formula, system, method, remark, diffusion jump length λ [Å], net displacement of the most displaced host atom in the barrier-crossing event [Å], "diffusion barrier of that individual hop from its less stable site, with coarser settings [eV]", "migration energy Em for that individual jump from its deeper side, computed with coarser settings [eV]"
TiSi₂O₆ in the amorphous state, "one H2O molecule, at one cell's bottleneck, in a ring of 3 Ti, 6 Si and 9 O atoms, centred 2.05 Å from the nearest atom of the undisturbed glass, closest contact H to O 1.85 Å", r2SCAN+rVV10, a learned potential made the glass; bonds of the glass change; a lower path may be missing, 2.8, 1.5, 0.81, 0.94
ZrSiO₄ in the amorphous state, "one H2 molecule, at one cell's bottleneck, in a ring of 3 Zr, 3 Si and 6 O atoms, centred 1.27 Å from the nearest atom of the undisturbed glass, closest contact H to O 1.94 Å", r2SCAN+rVV10, a learned potential made the glass; bonds of the glass change, 2.5, 0.5, 0.35, 0.52